| Crystal | Space group | Method | Result |
|---|---|---|---|
| CaPa2F11 | Ibam | r2SCAN meta-GGA | Fermi-level DOS including spin-orbit effects 0.58 per eV per atom |
| Gd2ThMg | P4/mmm | r2SCAN meta-GGA | Fermi-level DOS including spin-orbit effects 0.72 per eV per atom |
| Y3Hf3TaN8 | R-3m | r2SCAN meta-GGA | Fermi-level DOS including spin-orbit effects 0.15 per eV per atom; E_coh (SOC) 6.91 eV/atom |
| SrCaSn6 | P-6m2 | r2SCAN meta-GGA | Fermi-level DOS including spin-orbit effects 0.44 per eV per atom |
| Ti3NbSn2C2 | P3m1 | r2SCAN meta-GGA | Fermi-level DOS including spin-orbit effects 0.50 per eV per atom |
| Sr3Au3Sn2 | Cmcm | r2SCAN meta-GGA | Fermi-level DOS including spin-orbit effects 0.52 per eV per atom |
| La2SnTe | C2/c | r2SCAN+rVV10 | Fermi-level DOS including spin-orbit effects 0.18 per eV per atom |
| Pd9AuZn2 | P4/mmm | r2SCAN meta-GGA | Fermi-level DOS including spin-orbit effects 0.94 per eV per atom |
| CuAgAu14 | Amm2 | r2SCAN meta-GGA | Fermi-level DOS including spin-orbit effects 0.21 per eV per atom |
| Th2Pt3CuAl4 | P-4m2 | r2SCAN meta-GGA | Fermi-level DOS including spin-orbit effects 0.65 per eV per atom |
| TaCoB | P21/m | r2SCAN meta-GGA | Fermi-level DOS including spin-orbit effects 0.37 per eV per atom; E_coh (SOC) 6.71 eV/atom |
| Sr2Ir4ZnSb3 | P-4m2 | r2SCAN meta-GGA | Fermi-level DOS including spin-orbit effects 0.53 per eV per atom |
| Sr2RhPtSn4 | Amm2 | r2SCAN meta-GGA | Fermi-level DOS including spin-orbit effects 0.37 per eV per atom |
| Zr8FeIr3 | C222 | r2SCAN meta-GGA | Fermi-level DOS including spin-orbit effects 0.80 per eV per atom; E_coh (SOC) 6.25 eV/atom |
| La2IrSi | P21/m | r2SCAN meta-GGA | Fermi-level DOS including spin-orbit effects 0.79 per eV per atom; E_coh (SOC) 5.51 eV/atom |
| Mg2TiIr3 | Cmmm | r2SCAN meta-GGA | Fermi-level DOS including spin-orbit effects 0.25 per eV per atom; E_coh (SOC) 5.24 eV/atom |
| Ti6TaRh5 | Immm | r2SCAN meta-GGA | Fermi-level DOS including spin-orbit effects 0.68 per eV per atom; E_coh (SOC) 5.84 eV/atom |
| Ba2Ag12Sb7 | P-3 | r2SCAN meta-GGA | Fermi-level DOS including spin-orbit effects 0.34 per eV per atom |
| V4WRu5 | P4/mmm | r2SCAN meta-GGA | Fermi-level DOS including spin-orbit effects 0.97 per eV per atom; E_coh (SOC) 5.88 eV/atom |
| Ba2SbSe3 | Immm | r2SCAN+rVV10 | Fermi-level DOS including spin-orbit effects 0.17 per eV per atom |
| TiPd3Au | P-1 | r2SCAN meta-GGA | Fermi-level DOS including spin-orbit effects 0.44 per eV per atom |
| MgPt6Al | P4/mmm | r2SCAN meta-GGA | Fermi-level DOS including spin-orbit effects 0.74 per eV per atom; E_coh (SOC) 5.17 eV/atom |
| Sc4Pb2N | I4/mmm | r2SCAN meta-GGA | Fermi-level DOS including spin-orbit effects 0.65 per eV per atom |
| Y3PtAl3 | C2/m | r2SCAN meta-GGA | Fermi-level DOS including spin-orbit effects 0.57 per eV per atom; E_coh (SOC) 4.79 eV/atom |